DFT results

SrAc2S2H4 in I4/mmm was studied in hybrid DFT (HSE06), where its lowest optical phonon frequency at Γ (imaginary shown as negative) equals 58.54 cm^-1.

Within r2SCAN+rVV10, HfMoSe3Te in P3m1 (on the lattice of TiMoSe3Te) is found to have a lowest optical phonon frequency at Γ (imaginary shown as negative) of 23.09 cm^-1.

Ag2BC2 in No. 139 (at the lattice parameters of Mg2BC2) was studied in hybrid DFT (HSE06), where its lowest optical phonon frequency at Γ (imaginary shown as negative) equals -28.87 cm^-1.

ScPdGa in P-6m2 was studied in DFT-LDA, where its lowest optical phonon frequency at Γ (imaginary shown as negative) equals 98.09 cm^-1.

Within PET-OMat-S (machine-learned potential), BaAs2InS4 in I222 is found to have a lowest optical phonon frequency at Γ (imaginary shown as negative) of -145.0 cm^-1.

Cd2HgZn3Se6 in P3m1 was studied in MACE-MPA-0+D3(BJ) (machine-learned potential), where its lowest optical phonon frequency at Γ (imaginary shown as negative) equals 17.10 cm^-1.

SrAg5 in No. 191 was studied in HISS, where its lowest optical phonon frequency at Γ (imaginary shown as negative) equals 48.24 cm^-1.

CaYIr4 in No. 216 was studied in HISS, where its lowest optical phonon frequency at Γ (imaginary shown as negative) equals -33.81 cm^-1.

MoW3O12 in Pm (+1.6% biaxial strain in the (001) plane) was studied in PET-MAD-S 1.6 (machine-learned potential), where its lowest optical phonon frequency at Γ (imaginary shown as negative) equals -195.2 cm^-1.

Within hybrid DFT (HSE06), Cs2HgGeCl6 in No. 225 is found to have a lowest optical phonon frequency at Γ (imaginary shown as negative) of 38.06 cm^-1.

Within SevenNet-l3i5 (machine-learned potential), Rb2BaSrSb2 in P-4m2 is found to have a lowest optical phonon frequency at Γ (imaginary shown as negative) of 31.20 cm^-1.

Ni5Al in No. 65 ([001] axis strained by -4.5%, remaining dimensions unchanged) was studied in DFT (r2SCAN), where its lowest optical phonon frequency at Γ (imaginary shown as negative) equals 186.9 cm^-1.

ZrIrCuAl in F-43m was studied in DFT (r2SCAN), where its lowest optical phonon frequency at Γ (imaginary shown as negative) equals 90.92 cm^-1.

Sr2LaAgF8 in No. 139 was studied in DFT (r2SCAN), where its lowest optical phonon frequency at Γ (imaginary shown as negative) equals 76.83 cm^-1, its direction-averaged optical dielectric constant equals 2.372, its static refractive index n(0) averaged over directions equals 1.540 and its birefringence (n_e − n_o) equals -0.004.

Within DFT (r2SCAN), Hg2ZnSSe2 in No. 44 is found to have a lowest optical phonon frequency at Γ (imaginary shown as negative) of 19.96 cm^-1.

Ti4Ni4In2BiSb in No. 82 (biaxially strained by -1.5% in the (001) plane, cell otherwise fixed) was studied in HSEsol, where its lowest optical phonon frequency at Γ (imaginary shown as negative) equals 98.16 cm^-1.